First-principles data

* Ta3Si2Ge4 [C2, no. 5]: WC D(E) averaged from about 0.4 eV below to about 0.4 eV above EF 0.312 states/eV per atom
* Li2AgBr3 [C2/m]: PBE+D3(BJ) (remark: doubtful: it includes the strain energy of another functional's geometry) E_form -1.3 eV/atom
* Ti3NbN4 [P4/mmm, no. 123]: DFT-PBE a-axis lattice constant 3.043 Å, unit cell dimension c 8.574 Å, crystallographic density Dx 6.120 g/cm3, mean nearest-neighbor separation 2.115 Å, shortest interatomic contact 2.097 Å
* MoSeTe [P-6m2], neutral Se vacancy, 24-atom cell: rVV10 calculated gap between the highest occupied and lowest unoccupied levels 0.049 eV